First-principles data

At the r2SCAN level, AuAlS2 in R-3m, no. 166 shows an energy separation between the two highest valence bands of 0.06 eV.

At the r2SCAN level, Sc4O4S3 in Amm2, no. 38 shows an energy separation between the two highest valence bands of 0.78 eV.

At the r2SCAN level, Eu2(CN2)Cl2 in C2/m, no. 12 shows a n(N 2p) per atom summed over filled states of 3.9, an occupied N 2p band centre relative to the VBM of -5.94 eV, a n(Cl 3p) per atom summed over filled states of 5.4 and an occupied Cl 3p band centre relative to the VBM of -5.82 eV.

At the r2SCAN+U level, Ba2Cu2NiF12 in P-1 shows a magnetic moment of 0.12 μB/atom.

According to r2SCAN+rVV10, C15H12Br2O3 in P-1, no. 2 has a ΔE_hull of 256 meV/atom, a crystal binding energy relative to isolated atoms of 5.00 eV per atom and a theoretical density of 1.94 g/cm^3.

According to r2SCAN, Sr3Pd3Sb in Cmcm, no. 63 has a L* of 73, an a* of 0.00, a CIE 1976 b* coordinate of 2 and a CIE 1976 a,b chroma of 2.

According to HSE06, YbUSi2O7 in C2 has a max. abs. magnetic moment per U atom (within atomic spheres) of 1.94 μB and a max. abs. magnetic moment per Yb atom (within atomic spheres) of 0.32 μB.

According to r2SCAN, MgNb3Fe8 in R3m, no. 160 has a magnetic moment of 1.31 μB/atom.